A native oxygen interstitial in cubic Y$_2$O$_3$ (lowest-energy structure taken separately for each charge) was studied in r2SCAN (remark: not checked against measurements), where its relaxation volume (charge 0) equals 7.4 Å³, its slope of the formation energy with tensile biaxial strain in the (001) plane (charge 0, minimum over orientations) equals -92 meV/%, its slope of the formation energy with tensile biaxial strain in the (001) plane (charge 0, maximum over orientations) equals -43 meV/%, its slope of the formation energy with tensile strain under uniaxial stress along [110] (charge 0, minimum over orientations) equals -73 meV/% and its slope of the formation energy with tensile strain under uniaxial stress along [110] (charge 0, maximum over orientations) equals 8 meV/%.
An interstitial oxygen atom in 4H-SiC (at the lowest point of the migration energy curve) was studied in r2SCAN (remark: not checked against measurements), where its relaxation volume (charge -2, Fermi level at the valence band top) equals 10.3 Å³ and its relaxation volume (charge -2, Fermi level at the conduction band bottom) equals 9.5 Å³.